DFT results

At the DFT-HSE06 level, the N interstitial in amorphous InGaZnO$_4$ (remark: this method failed its lab check; a learned potential made the glass; often metastable) shows a standard deviation of the thermodynamic transition level ε(-1/-2) with respect to the VBM, over sites of 0.43 eV, a standard deviation of the thermodynamic transition level ε(-2/-3) with respect to the VBM, over sites of 0.37 eV and a standard deviation of the thermodynamic transition level ε(-1/-3) with respect to the VBM, over sites of 0.33 eV.

According to DFT-HSE06, Zn on Hf's site in amorphous HfO2 (remark: this method failed its lab check; a learned potential made the glass) has a standard deviation of the thermodynamic transition level ε(0/-1) with respect to the VBM, over sites of 0.35 eV and a standard deviation of the thermodynamic transition level ε(-1/-2) with respect to the VBM, over sites of 0.18 eV.